monoclinic GaSb [P2/m] | DFT (LDA) | electronic density of states near the Fermi level (within about 0.2 eV) 0.458 states/eV per atom | average vF 10.33 10⁵ m/s
trigonal CaYLi₂Sn₂ [P-3m1] | SOGGA | electronic density of states near the Fermi level (within about 0.2 eV) 0.444 states/eV per atom
orthorhombic IrGe [Pnma], at a pressure of 3 GPa | rSCAN | electronic density of states near the Fermi level (within about 0.2 eV) 0.501 states/eV per atom
tetragonal Ca₅In₄Al [P4/mmm] | DFT-PBEsol | electronic density of states near the Fermi level (within about 0.2 eV) 0.452 states/eV per atom | Hill shear modulus 23.47 GPa | Young's modulus (Voigt–Reuss–Hill average) 58.63 GPa | c11 51.90 GPa | c12 33.04 GPa | c13 32.40 GPa
tetragonal Mg₄ZrAg₅ [P4/mmm] | N12-SX | electronic density of states near the Fermi level (within about 0.2 eV) 0.359 states/eV per atom
tetragonal NpCuNO [P4/nmm] | DFT (LDA) | electronic density of states near the Fermi level (within about 0.2 eV) 1.526 states/eV per atom | DOS spin polarization near EF 98.40 % | largest atomic spin magnetic moment 3.101 μB
Hf2IrSi2 [C2/m], at 2 GPa | DFT-r2SCAN | electronic density of states near the Fermi level (within about 0.2 eV) 0.417 states/eV per atom
Ca2WInO6 [Fm-3m], at 2 GPa | DFT-PBEsol (remark: doubtful: the average over energy may be far from the value at the Fermi level itself, and can even change the other way) | electronic density of states near the Fermi level (within about 0.2 eV) 0.700 states/eV per atom
rock-salt LuBi [Fm-3m], -1.5% strain applied along the [001] axis | DFT-r2SCAN | electronic density of states near the Fermi level (within about 0.2 eV) 0.115 states/eV per atom | energy relative to the unstrained structure 3.482 meV per atom | uniaxial stress (+ tensile, − compressive) -2.291 GPa
CaIr2Ga2 [P4/mbm] | WC | electronic density of states near the Fermi level (within about 0.2 eV) 0.285 states/eV per atom
tetragonal MoB [I4₁/amd], at a pressure of 10 GPa | vdW-DF3-opt1 | electronic density of states near the Fermi level (within about 0.2 eV) 0.316 states/eV per atom
Y2AsTe [R-3m] | DFT-HSE06 (remark: doubtful) | electronic density of states near the Fermi level (within about 0.2 eV) 0.338 states/eV per atom | average vF 6.676 10⁵ m/s
cubic ZnPd₂Ag [Fm-3m], at the lattice parameters of MgPd₂Ag | DFT (LDA) | electronic density of states near the Fermi level (within about 0.2 eV) 0.202 states/eV per atom | average vF 9.013 10⁵ m/s
Sc2SbSe [R-3m], on the lattice of Sc2SbTe | GAM | electronic density of states near the Fermi level (within about 0.2 eV) 0.596 states/eV per atom | average vF 4.113 10⁵ m/s
Sn3S3Se2Te [P3m1], +1.6% biaxial strain in the (0001) plane, other dimensions held | BEEF-vdW (remark: doubtful: the average over energy may be far from the value at the Fermi level itself, and can even change the other way) | electronic density of states near the Fermi level (within about 0.2 eV) 0.148 states/eV per atom
tetragonal Sc₅Ru₄Ga [P4/mmm] | DFT-PBEsol (remark: doubtful) | electronic density of states near the Fermi level (within about 0.2 eV) 0.670 states/eV per atom